First-principles data

| compound | symmetry | system | method | remark | relaxed ΔW_sep per P atom (bulk-to-surface E_seg, negative if embrittling) [eV] | relative change in relaxed work of separation with respect to the pure crystal [%] | relaxed work of separation W_sep (both surfaces combined) [J/m²] |
|---|---|---|---|---|---|---|---|
| cubic CoSi2 | Fm-3m, cubic | (111) cleavage through a layer of substitutional P on Si sites, fluorite (C1) structure, 2.05 P atoms/nm², i.e. 1 per 4 primitive cells of the cleavage plane, no net charge in the cell, fracture between atomic planes separated by 1.53 Å, both surfaces terminated by Si | RPBE on rescaled r2SCAN geometries | not checked against measurements | -0.81 | -9.9 | 2.37 |